Computed values

formula & space group & case & method & result \\
\hline
NiMnF$_{4}$ & Cmmm & +1.5% biaxial strain in the (100) plane & MACE-MPA-0 (machine-learned potential) & mean atomic volume 13.1 Å^3/atom \\
ReSSe & P$\bar{6}$m2 & - & PBE+D3(BJ) & mean atomic volume 17.9 Å^3/atom \\
Fe3CoNi2 & P4/mmm & +1% biaxial strain in the (001) plane & PBE & mean atomic volume 11.4 Å^3/atom \\
MoWSn$_{2}$Se$_{8}$ & Imm2 & +2.4% uniaxial strain along [001] & r2SCAN+rVV10 & largest Mo–ligand distance in the first coordination shell 2.635 Å; mean transverse strain ε$_{trans}$ -0.627 % \\